Calculations on Na2 Ni1 Rh2 Se6 [No. 12] with r2SCAN yield a mean net atomic charge of Na from Bader analysis of 0.85 e, a mean net atomic charge of Ni from Bader analysis of 0.57 e, a mean net atomic charge of Rh from Bader analysis of 0.37 e and a mean net atomic charge of Se from Bader analysis of -0.50 e.
Calculations on Mo1 Pt2 Rh1 [No. 25] with r2SCAN yield a mean net atomic charge of Mo from Bader analysis of 1.02 e, a mean net atomic charge of Rh from Bader analysis of -0.19 e and a mean net atomic charge of Pt from Bader analysis of -0.41 e.
With r2SCAN, we obtain for Au5 Ca1 In2 [No. 71] a mean net atomic charge of Ca from Bader analysis of 1.48 e, a mean net atomic charge of Au from Bader analysis of -0.61 e and a mean net atomic charge of In from Bader analysis of 0.79 e.
With r2SCAN, we obtain for Rh4 Zn1 Zr5 [No. 123] a mean net atomic charge of Zr from Bader analysis of 1.49 e, a mean net atomic charge of Rh from Bader analysis of -1.60 e and a mean net atomic charge of Zn from Bader analysis of -1.03 e.
With r2SCAN, we obtain for Au2 Na3 Sn4 [No. 12] a mean net atomic charge of Na from Bader analysis of 0.83 e, a mean net atomic charge of Au from Bader analysis of -0.97 e and a mean net atomic charge of Sn from Bader analysis of -0.14 e.
With r2SCAN, we obtain for Au4 Ga3 Si1 Sr2 [No. 115] a mean net atomic charge of Sr from Bader analysis of 1.44 e, a mean net atomic charge of Au from Bader analysis of -1.06 e, a mean net atomic charge of Ga from Bader analysis of 0.37 e and a mean net atomic charge of Si from Bader analysis of 0.27 e.
With r²SCAN+rVV10, we obtain for BrCl [Cmcm] a mean net atomic charge of Br from Bader analysis of 0.19 e and a mean net atomic charge of Cl from Bader analysis of -0.19 e.
Calculations on Ba8 Br4 N1 P3 [No. 166] with r²SCAN+rVV10 yield a mean net atomic charge of Ba from Bader analysis of 1.36 e, a mean net atomic charge of P from Bader analysis of -1.87 e, a mean net atomic charge of N from Bader analysis of -1.90 e and a mean net atomic charge of Br from Bader analysis of -0.84 e.
With r2SCAN, we obtain for Ir5 Si3 Zr2 [No. 36] a mean net atomic charge of Zr from Bader analysis of 1.79 e, a mean net atomic charge of Ir from Bader analysis of -1.33 e and a mean net atomic charge of Si from Bader analysis of 1.02 e.
With r²SCAN+rVV10, we obtain for RbNaPb2I6 [R3] a mean net atomic charge of Rb from Bader analysis of 0.83 e, a mean net atomic charge of Na from Bader analysis of 0.87 e, a mean net atomic charge of Pb from Bader analysis of 1.03 e and a mean net atomic charge of I from Bader analysis of -0.63 e.
Calculations on Ge4SbTe5 (GST-415) [No. 71] with r²SCAN+rVV10 yield a mean net atomic charge of Ge from Bader analysis of 0.38 e, a mean net atomic charge of Sb from Bader analysis of 0.38 e and a mean net atomic charge of Te from Bader analysis of -0.38 e.
Calculations on Al4 Ca2 In1 Zn3 [No. 115] with r2SCAN yield a mean net atomic charge of Ca from Bader analysis of 1.38 e, a mean net atomic charge of Zn from Bader analysis of -1.36 e, a mean net atomic charge of In from Bader analysis of -0.93 e and a mean net atomic charge of Al from Bader analysis of 0.56 e.
Calculations on Al4 O7 Sn1 [No. 31] with r2SCAN yield a mean net atomic charge of Al from Bader analysis of 2.56 e, a mean net atomic charge of Sn from Bader analysis of 1.47 e and a mean net atomic charge of O from Bader analysis of -1.68 e.
Calculations on Ir1 Se4 Ta1 [No. 8] with r²SCAN+rVV10 yield a mean net atomic charge of Ir from Bader analysis of 0.08 e, a mean net atomic charge of Ta from Bader analysis of 1.84 e and a mean net atomic charge of Se from Bader analysis of -0.48 e.
Calculations on Ca1 Ce1 Pt4 [No. 216] with r2SCAN yield a mean net atomic charge of Ca from Bader analysis of 1.39 e, a mean net atomic charge of Ce from Bader analysis of 1.56 e and a mean net atomic charge of Pt from Bader analysis of -0.74 e.
With r2SCAN, we obtain for Ga2 Mg1 O6 Ti1 [No. 146] a mean net atomic charge of Mg from Bader analysis of 1.76 e, a mean net atomic charge of Ga from Bader analysis of 2.00 e, a mean net atomic charge of Ti from Bader analysis of 2.35 e and a mean net atomic charge of O from Bader analysis of -1.35 e.